Calculated properties

According to DFT (r2SCAN), monoclinic RuCo₃NiSi₁₀ (ruthenium cobalt nickel silicide) [#8] has a volume of 13.0 Å³ per atom.
According to SevenNet-l3i5 (machine-learned potential), cubic Sn₃Sb₄ (tin antimonide) [#220] (pressurized to 3 GPa) has an enthalpy relative to the P63/m structure of -16.98 meV/atom.
According to DFT-LDA, rhombohedral ordered Ge₀.₈₇₅Si₀.₁₂₅ [#146] (applied [0001]–[11̄00] shear of +1.5%) has a density of states within about 0.2 eV of the Fermi level of 0.172 states/eV per atom, an energy relative to the unstrained cell of 0.713 meV/atom and a shear stress of 0.749 GPa.
According to SCAN, KCrO2 [C2/m] has a net magnetic moment of 0.00 μB per atom.
According to DFT (PBE), orthorhombic CdIn₂Te₄ (cadmium indium telluride) [#40] has an energy relative to the I-4 order of 13.76 meV/atom.
According to SevenNet-l3i5 (machine-learned potential), orthorhombic ordered Ta₀.₅Nb₀.₅P [#44] ((001) in-plane biaxial strain of -1.6%) has a volume of 15.8 Å³ per atom.
At the rev-vdW-DF2 level, tetragonal SnMgO₂ (tin magnesium oxide) [#129] shows a density of 5.274 g/cm³, a mean distance to the nearest neighbour of 2.149 Å, a lattice constant a of 3.110 Å, a lattice constant c of 11.39 Å and a mean distance from the Mg site to its 2 nearest neighbours of 2.135 Å.
According to rSCAN, GaAlAsSb [P3m1] has a volume of 26.1 Å³ per atom.